First-principles data

Crystal, Space group, Case, Functional, Result
orthorhombic Ta3CN2, "Amm2, #38", "(010) surface, 9.0-Å-thick slab", r2SCAN meta-GGA, work function 4.63 eV
rhombohedral Ti2CN, "R-3m, #166", "Zr atom occupying a Ti lattice site (Zr_Ti), substituted fraction x = 1/14", PET-OMat-S (machine-learned potential), substitution energy 0.39 eV